Simulation summary

Q: What does r2SCAN give for triclinic AsAuSe (P1)?
A: The electrons per atom (filled shells, Au 5d) is 9.6, the band centre from the Fermi level (filled shells, Au 5d) is -4.55 eV, the electrons per atom (filled shells, As 4s) is 1.8, the band centre from the Fermi level (filled shells, As 4s) is -10.90 eV, the electrons per atom (filled shells, As 4p) is 3.3 and the band centre from the Fermi level (filled shells, As 4p) is -3.89 eV.